Computed values

crystal	space group	system	functional	G₀W₀(HSE06) fundamental gap [eV]	smallest same-spin direct gap from G0W0 on top of HSE06 [eV]	energy separation between spin-up and spin-down conduction band minima from one-shot GW on HSE06 [eV]	VBM spin splitting (G0W0, HSE06 starting point) [eV]
In3O6V	No. 148	start: HSE06	G0W0 from HSE06	1.93	2.25	0.09	2.34